Simulation summary

With PBEsol, we obtain for B5AlP5As (P3m1) a N(E) within ~0.4 eV of EF of 0.135 states/eV per atom.

Calculations on InGaS3 (P6_1) (-1% biaxial strain in the (0001) plane) with r²SCAN yield a total energy per atom referenced to zero strain of 1.187 meV/atom and a mean biaxial stress (tension positive) of -0.689 GPa.

Calculations on SrRuO3 (P21/m) with MACE-MPA-0 (machine-learned potential) yield a formation enthalpy of -1.86 eV atom⁻¹.

Calculations on Cd2FeHgTe4 (Pmm2) (+2.25% uniaxial strain along [010]) with HISS yield a net magnetization of 0.00 μB per atom.

Calculations on InS (Pnnm) (+2.25% shear strain between [010] and [100]) with PBEsol yield a 50th-percentile optical transition energy of 3.751 eV, a total energy per atom referenced to zero strain of 1.192 meV/atom and a shearing stress of 0.737 GPa.

Calculations on In2ZrCl6 (P-31m) (at 1.5 GPa) with rev-vdW-DF2 yield an atomic volume of 28.9 Å³/atom.

With r²SCAN, we obtain for Co2In (P6_3/mmc) a formation enthalpy of 0.31 eV atom⁻¹.

Calculations on In2Al5P5N2 (R3m) with MACE-MPA-0 (machine-learned potential) (remark: without LO-TO splitting) yield a highest-frequency Γ mode without LO–TO splitting of 682 cm⁻¹.

With SevenNet-l3i5 (machine-learned potential), we obtain for MoMnIrGe (F-43m) (+2% uniaxial strain along [001], other dimensions held) a total energy per atom referenced to zero strain of 3.510 meV/atom and a stress along the uniaxial loading direction (positive for tension) of 3.770 GPa.

With PBEsol, we obtain for Hf4MnGa (P4/mcc) a N(E) within ~0.4 eV of EF of 1.200 states/eV per atom.

Calculations on Ba3Al2Ge2 (Immm) with HSE06 yield a bulk modulus B0 of 36 GPa.

Calculations on HgFeC4N4S4 (I-4) with WC yield a net magnetization of 0.29 μB per atom.